DFT results

compound  symmetry  functional  remark  result
orthorhombic Br6 Pb4 Se1  Imm2  r²SCAN+rVV10  -  electric field gradient Vzz at Se -21.2 ×10²¹ V/m²; asymmetry parameter η of the Se EFG tensor 0.36
C10H22Br2N2  C2/c  r²SCAN+rVV10  -  distance to the convex hull 85 meV per atom; E_coh 4.16 eV/atom; calculated density 1.67 g/cm3
tetragonal P2 Pt7 Sc1  I4/mmm  r2SCAN  -  Sc 3d electron count per atom (filled states) 1.8; occupied Sc 3d band centre relative to EF -3.56 eV; Pt 5d electron count per atom (filled states) 8.9; occupied Pt 5d band centre relative to EF -4.05 eV; P 3p electron count per atom (filled states) 3.5; occupied P 3p band centre relative to EF -6.61 eV
Ba2NiPtN  P4/mmm  r2SCAN  -  interband ε2 averaged over 800–2500 nm 12
monoclinic Br2 I4 Ti1 Tl2  C2/m  r²SCAN+rVV10  -  average volume per atom 34.5 Å3/atom
rhombohedral B1 Hf2 Se1  R-3m  r2SCAN  -  elastic modulus c11 283 GPa; elastic modulus c12 67.1 GPa; elastic modulus c13 75.5 GPa; elastic modulus c33 265 GPa; elastic modulus c44 105 GPa; elastic modulus c14 22.1 GPa
trigonal Al1 Cr1 O6 U1  P-31c  r²SCAN+U shifted to the HSE06 gap  -  long-wavelength refractive index 2.29; electronic part of the relative permittivity (εel) 5.22; RI at 589 nm 2.41; zero-frequency electronic birefringence Δn(0) 0.037; refractive-index anisotropy at 589 nm 0.060; energy at which direct absorption first reaches 1 per micrometre 2.72 eV
hexagonal Ta1 V5  P63/mmc  r2SCAN  -  DOS at the Fermi level 1.11 per eV per atom
Bi2SnS4  Pnma  r²SCAN+rVV10  -  average volume per atom 24.8 Å3/atom
Na6FeS4  P63mc  r2SCAN  -  CBM effective mass 12.00 m₀
monoclinic Cl6 Cr1 Pa1  C2/m  r²SCAN+U+rVV10  -  absolute local spin moment on Cr including SOC 3.44 μB; absolute local spin moment on Pa including SOC 0.89 μB; total spin magnetic moment with spin-orbit coupling 4.93 μB per formula unit
tetragonal In1 Mg3 Sn4  P4/mmm  r2SCAN  -  interband imaginary permittivity ε″ at 3 eV 11; interband imaginary permittivity ε″ at 5 eV 1.9
tetragonal Ba2 Ga1 Sn3 Zn4  P-4m2  r2SCAN  -  average Bader charge of Ba 1.24 e; average Bader charge of Zn -0.11 e; average Bader charge of Ga -0.30 e; average Bader charge of Sn -0.57 e
tetragonal Al1 Si1 Zr4  P4/mcc  r2SCAN  -  CIE L* 77; CIE 1976 a* coordinate -2; b* (CIELAB color) 4; chroma (C*ab) 4
monoclinic Ge2 Pa1 Rb3 Te6  C2/m  r²SCAN+rVV10  -  distance to the convex hull 37 meV per atom; E_coh 3.53 eV/atom; calculated density 5.42 g/cm3; formation enthalpy with spin-orbit coupling -0.828 eV/atom
MgRh4Sn2  R-3m  r2SCAN  -  ΔEf -0.46 eV/atom
triclinic Au1 O6 Pm3  P-1  r2SCAN  4f levels left out  distance to the convex hull 0.0 meV per atom; calculated density 8.20 g/cm3; formation enthalpy with spin-orbit coupling -2.888 eV/atom
orthorhombic Pb1 S4 Sr3  Pmmm  r²SCAN+rVV10 shifted to the HSE06 gap  -  energy at which direct absorption first reaches 1 per micrometre 2.98 eV; calculated E_onset − Eg 0.18 eV; energy at which direct absorption first reaches 10 per micrometre 3.02 eV; α_dir(589 nm) 0.00 per μm; ideal solar cell efficiency for a 0.5 μm thick absorber with direct absorption only 4.6 %
tetragonal Au3 Pd4 Ti1  I4/mmm  r2SCAN  metallic, and in good metals electrons carry most of the heat  B/G 3.61; longitudinal sound velocity vL 4.11 km s⁻¹; transverse sound velocity 1.85 km s⁻¹; mean sound speed 2.08 km s⁻¹; Debye characteristic temperature 247 K; κL,min 0.69 W/mK
trigonal Cd2 F9 Li1 Rb3  P-3m1  r2SCAN  -  mean Bader basin volume V_Bader of Rb 23.6 Å^3; mean Bader basin volume V_Bader of Li 3.1 Å^3; mean Bader basin volume V_Bader of Cd 12.9 Å^3; mean Bader basin volume V_Bader of F 14.8 Å^3
trigonal Al1 Ir1 O6 Tl1  P-31c  r2SCAN  -  Ir 5d electron count per atom (filled states) 6.1; Ir 5d-band center vs. VBM (occupied states) -4.89 eV; O 2p electron count per atom (filled states) 4.9; O 2p-band center vs. VBM (occupied states) -3.34 eV
cubic Al16 Hf6 Pt7  Fm-3m  r2SCAN  -  average volume per atom 16.1 Å3/atom
trigonal Mn1 O6 Se1 Sr1  P312  r²SCAN+U  -  Mn 3d electron count per atom (filled states) 4.8; Mn 3d-band center vs. VBM (occupied states) -3.38 eV; Se 4p electron count per atom (filled states) 1.4; Se 4p-band center vs. VBM (occupied states) -6.13 eV; O 2p electron count per atom (filled states) 4.9; O 2p-band center vs. VBM (occupied states) -2.41 eV
monoclinic Bi2 Pd1 Pt1 Sr1  P21/m  HSE06  -  calculated Eg^SOC 0.00 eV